DFT results

formula & space group & functional & result \\
\hline
Al1 Bi1 Mn1 O5 & Pbam, orthorhombic & r²SCAN+U & Bi 6s orbital occupancy per atom 1.8; bismuth 6s band centre (filled states only, valence band top at zero) -8.29 eV; Bi 6p orbital occupancy per atom 1.2; bismuth 6p band centre (filled states only, valence band top at zero) -4.53 eV; Mn 3d orbital occupancy per atom 4.8; manganese 3d band centre (filled states only, valence band top at zero) -4.89 eV \\
Co1 Rh1 Sn1 Zr1 & F-43m, cubic & r2SCAN meta-GGA & Zr 4d orbital occupancy per atom 3.1; mean energy of the filled zirconium 4d states measured from the Fermi level -2.91 eV; Co 3d orbital occupancy per atom 7.8; mean energy of the filled cobalt 3d states measured from the Fermi level -2.45 eV; Rh 4d orbital occupancy per atom 8.4; mean energy of the filled rhodium 4d states measured from the Fermi level -3.12 eV \\
N3 P1 Ti4 & P63/mmc, hexagonal & r2SCAN meta-GGA & Ti 3d orbital occupancy per atom 2.6; mean energy of the filled titanium 3d states measured from the Fermi level -3.54 eV; P 3p orbital occupancy per atom 3.7; mean energy of the filled phosphorus 3p states measured from the Fermi level -3.96 eV; N 2p orbital occupancy per atom 4.2; mean energy of the filled nitrogen 2p states measured from the Fermi level -5.48 eV \\
B1 Ge3 Mn5 & P63/mcm, hexagonal & r2SCAN meta-GGA & Mn 3d orbital occupancy per atom 5.9; mean energy of the filled manganese 3d states measured from the Fermi level -2.59 eV; Ge 4s orbital occupancy per atom 1.4; mean energy of the filled germanium 4s states measured from the Fermi level -9.82 eV; Ge 4p orbital occupancy per atom 3.1; mean energy of the filled germanium 4p states measured from the Fermi level -4.28 eV \\
rock-salt NdSb & - & r²SCAN+rVV10 & Nd 5d orbital occupancy per atom 2.1; Sb 5s orbital occupancy per atom 1.5; mean energy of the filled antimony 5s states measured from the Fermi level -8.82 eV; Sb 5p orbital occupancy per atom 3.8; mean energy of the filled antimony 5p states measured from the Fermi level -1.98 eV \\
Mn3NbO8 & Cc & r²SCAN+U & Mn 3d orbital occupancy per atom 4.8; manganese 3d band centre (filled states only, valence band top at zero) -4.49 eV; Nb 4d orbital occupancy per atom 2.5; niobium 4d band centre (filled states only, valence band top at zero) -4.91 eV; O 2p orbital occupancy per atom 4.9; oxygen 2p band centre (filled states only, valence band top at zero) -3.78 eV \\
Al8 Fe1 Mg3 O36 Si10 & C2, monoclinic & r²SCAN+U & Fe 3d orbital occupancy per atom 6.2; iron 3d band centre (filled states only, valence band top at zero) -3.22 eV; Al 3p orbital occupancy per atom 0.7; aluminum 3p band centre (filled states only, valence band top at zero) -5.39 eV; Si 3p orbital occupancy per atom 0.9; silicon 3p band centre (filled states only, valence band top at zero) -6.00 eV \\
Ga1 Zn1 & P4/mmm, tetragonal & r2SCAN meta-GGA & Zn 3d orbital occupancy per atom 10; mean energy of the filled zinc 3d states measured from the Fermi level -7.90 eV; Ga 4s orbital occupancy per atom 1.4; mean energy of the filled gallium 4s states measured from the Fermi level -6.18 eV; Ga 4p orbital occupancy per atom 2.6; mean energy of the filled gallium 4p states measured from the Fermi level -4.38 eV \\
La3 Tc4 U2 & C2/m, monoclinic & r2SCAN meta-GGA & U 5f orbital occupancy per atom 2.9; mean energy of the filled uranium 5f states measured from the Fermi level -1.38 eV; Tc 4d orbital occupancy per atom 6.1; mean energy of the filled technetium 4d states measured from the Fermi level -2.21 eV \\
C2 Nb2 V1 & C2/m, monoclinic & r2SCAN meta-GGA & Nb 4d orbital occupancy per atom 4.0; mean energy of the filled niobium 4d states measured from the Fermi level -3.55 eV; V 3d orbital occupancy per atom 3.8; mean energy of the filled vanadium 3d states measured from the Fermi level -2.31 eV; C 2p orbital occupancy per atom 3.2; mean energy of the filled carbon 2p states measured from the Fermi level -4.48 eV \\
Mn1 O12 P4 & P21, monoclinic & r²SCAN+U & Mn 3d orbital occupancy per atom 4.7; manganese 3d band centre (filled states only, valence band top at zero) -4.77 eV; P 3p orbital occupancy per atom 1.1; phosphorus 3p band centre (filled states only, valence band top at zero) -6.13 eV; O 2p orbital occupancy per atom 4.9; oxygen 2p band centre (filled states only, valence band top at zero) -3.52 eV \\
Fe3Ir & R-3m & r2SCAN meta-GGA & Fe 3d orbital occupancy per atom 6.7; mean energy of the filled iron 3d states measured from the Fermi level -2.86 eV; Ir 5d orbital occupancy per atom 8.1; mean energy of the filled iridium 5d states measured from the Fermi level -3.59 eV \\